DFT results

r2SCAN+rVV10 with HSE06 band edges gives a HfSSe/PdSe2 van der Waals heterostructure (remark: this method failed a lab check: barrier for holes) a valence band discontinuity ΔE_v (positive if higher in PdSe2) of 0.198 eV.